Simulation summary

With r2SCAN, we obtain for LaSeI [Pnma] an energy of formation of -2.08 eV per atom. With SevenNet-0 (machine-learned potential), we obtain for Na2SnH5F [I4mm] (remark: doubtful: it relaxed to a cell whose proportions differ from the given one's by over 8%) an energy of formation of -0.41 eV per atom. Calculations on NbRu₂Zn [Fm3̄m] with HSE06 yield an energy of formation of -0.42 eV per atom. With OFR2, we obtain for NaMoW₂Se₃ [P2₁/m] (remark: doubtful: it includes the strain energy of another functional's geometry) an energy of formation of -0.55 eV per atom. Calculations on Mg₆WO₈ [Fm3̄m] with r2SCAN yield an energy of formation of -2.66 eV per atom. With RPA@r2SCAN, we obtain for HfZrN₂ [P6̄m2] an energy of formation of -1.77 eV per atom. Calculations on Mn₄AgC₂As [P6̄m2] with vdW-DF-cx yield an energy of formation of -0.03 eV per atom. With vdW-DF3-opt2, we obtain for Sc4Sb3Se [Cmmm] an energy of formation of -1.17 eV per atom. With LDA, we obtain for TaMoS₂Te₂ [P3m1] (remark: doubtful: it includes the strain energy of another functional's geometry) an energy of formation of -0.64 eV per atom. With WC, we obtain for HfFeAs [P6̄2m] (remark: not the ground state; doubtful: it includes the strain energy of another functional's geometry) an energy of formation of -0.73 eV per atom. With PBEsol, we obtain for Ca₄N₂HCl [R3̄m] an energy of formation of -1.28 eV per atom. Calculations on SiH₄ [I4̄3m] with RPA@r2SCAN yield an energy of formation of 0.00 eV per atom.